Calculated properties

Calculations on the (100) surface of HfNiSi2 [Pmn21] (5.7 Å film) with DFT-r2SCAN (remark: doubtful: it includes the strain energy of another functional's geometry) yield a surface energy γ of 1.50 J/m^2.
With SCAN, we obtain for a (100) slab of AgLi$_{2}$Sb [Cmcm] (4.0-Å-thick slab) (remark: doubtful: it includes the strain energy of another functional's geometry) a surface energy γ of 0.46 J/m^2.
Calculations on the (010) surface of Ta2Mo2AsP3 [Cm] (6.6 Å film) with PET-OMat-S (machine-learned potential) yield a surface energy γ of 2.23 J/m^2.
With DFT-PBE, we obtain for a (11$\bar{2}$0) slab of HgMgTe$_{3}$Zn [P3m1] (4.5-Å-thick slab) (remark: doubtful: it includes the strain energy of another functional's geometry) a surface energy γ of 0.23 J/m^2.